DFT results

## matlockite-type BaFBr in P4/nmm, uniaxial strain ∥ [110]: +2.4%
PBEsol results
total (electronic + ionic) dielectric constant: 9.5

## Cu2InGaO4 in P-3m1, +1.2% equibiaxial strain in (0001)
PBE results
remark: without LO-TO splitting
top zone-centre optical mode: 687 cm^-1